DFT results

| Crystal | Space group | Theory | Result |
|---|---|---|---|
| CuSi4P3 | Pc | HSE06 | computed lowest direct bandgap 0.75 eV |
| Cl₄OSb | P1 | r2SCAN+D3 | density 3.03 g/cm³ |
| Ge₅La₂Pt₃ | Ibam | PBEsol, at 300 K with vibrations | PBEsol volume at 300 K including vibrational effects 19.40 Å^3/atom |
| cubic O₃SrTa | - | r2SCAN | density 8.02 g/cm³; E_compound − E_competing phases 74 meV atom⁻¹; atomization energy per atom 6.78 eV/atom; density of states at the Fermi level 0.22 per eV per atom |